Computed values

an O vacancy with added 2 F near the interface of amorphous HfO2 on amorphous InGaZnO4, 2.0 Å into the amorphous InGaZnO4 from interface 2 by hybrid DFT (HSE06) (remark: one site in one model; a nearby site is lower; a lower state of another sort isn't counted; a lower structure may be missing; not checked against measurements) -> F binding energy, positive when bound, referenced to 2 separate F_i 5.0 Å into a-InGaZnO4, EF at the CBM of a-InGaZnO4 1.50 eV